Simulation summary

[PET-OMAD-S (machine-learned potential)] IrRuSrSi₂ (I4̄m2, tetragonal), Pt at the Ru position (Pt_Ru), site fraction 1/5: substitution energy E_sub = -0.55 eV
[GGA-PBEsol] Ga₂PdRhLa (I4̄m2, tetragonal), Zn at the Ga position (Zn_Ga), site fraction 1/10: density of states within about 0.4 eV of the Fermi energy = 0.593 states/eV per atom